Simulation summary

amorphous Te-S-As-Ge (23 at.% S, 7 at.% As and 7 at.% Ge, balance Te) by r2SCAN+rVV10 (remark: a learned potential made the glass) -> density 4.916 g/cm³, Young's modulus 18.2 GPa, mean coordination 2.36, mean bond length 2.609 Å, formation energy 0.0289 eV/atom
amorphous Fe54B20Co18Ta8 by DFT-r2SCAN (remark: a learned potential made the glass) -> density 8.759 g/cm³, mean coordination 12.1, mean bond length 2.483 Å, formation energy 0.0230 eV/atom
amorphous W63B27N10 by DFT-r2SCAN (remark: a learned potential made the glass) -> density 15.81 g/cm³, mean coordination 10.8, mean bond length 2.608 Å, formation energy 0.0600 eV/atom
amorphous Co55B33Zr12 by DFT-r2SCAN (remark: a learned potential made the glass) -> density 7.631 g/cm³, mean coordination 11.6, mean bond length 2.430 Å, formation energy -0.188 eV/atom
amorphous silicon aluminum phosphorus oxide (Si0.7Al0.15P0.15O2) by r2SCAN+rVV10 (remark: a learned potential made the glass) -> density 2.244 g/cm³, Young's modulus 64.8 GPa, mean coordination of the cations 4.03, mean bond length 1.626 Å, formation energy -2.89 eV/atom
amorphous Se-Sb-Ge (26 at.% Sb and 20 at.% Ge, balance Se) by r2SCAN+rVV10 (remark: a learned potential made the glass) -> density 4.989 g/cm³, Young's modulus 22.0 GPa, mean coordination 2.71, mean bond length 2.560 Å, formation energy -0.150 eV/atom
amorphous zinc tungsten gallium oxide (Zn0.66W0.2Ga0.14O1.47) by r2SCAN+rVV10 (remark: a learned potential made the glass) -> density 5.902 g/cm³, Young's modulus 72.8 GPa, mean coordination of the cations 4.48, mean bond length 1.940 Å, formation energy -1.86 eV/atom
amorphous Se-Sb-Ge-S (28 at.% Sb, 10 at.% Ge and 10 at.% S, balance Se) by r2SCAN+rVV10 (remark: a learned potential made the glass) -> density 4.686 g/cm³, Young's modulus 16.9 GPa, mean coordination 2.56, mean bond length 2.532 Å, formation energy -0.214 eV/atom
amorphous Si26.2Al15.4O24.6N33.9 by r2SCAN+rVV10 (remark: a learned potential made the glass) -> density 2.998 g/cm³, Young's modulus 197 GPa, mean coordination of the cations 4.13, mean bond length 1.765 Å, formation energy -1.89 eV/atom
amorphous La36.3Hf3.6O57.1N3 by r2SCAN+rVV10 (remark: a learned potential made the glass) -> density 6.445 g/cm³, Young's modulus 80.8 GPa, mean coordination of the cations 6.18, mean bond length 2.424 Å, formation energy -3.55 eV/atom
a-Si0.72Zr0.22Ca0.06O0.48N0.974 by r2SCAN+rVV10 (remark: a learned potential made the glass) -> density 3.555 g/cm³, Young's modulus 171 GPa, mean coordination of the cations 4.57, mean bond length 1.910 Å, formation energy -1.82 eV/atom
amorphous silicon phosphorus boron yttrium oxide (Si0.62P0.17B0.16Y0.05O1.98) by r2SCAN+rVV10 (remark: a learned potential made the glass) -> density 2.370 g/cm³, Young's modulus 57.8 GPa, mean coordination of the cations 3.95, mean bond length 1.619 Å, formation energy -2.82 eV/atom